{"compound": "O vacancy with added N near the amorphous Al2O3/amorphous InGaZn4O7 interface", "system": "within non-crystalline Al2O3, 0.2 Å from interface no. 1", "method": "HISS", "remark": "one site in one model; a metastable level in HSE06; includes a wider rearrangement of the stack; the same calculation in HSE06 missed its lab check", "Fermi level above the amorphous InGaZn4O7 VBM at which charge states +3 and +2 have equal formation energy [eV]": 1.15}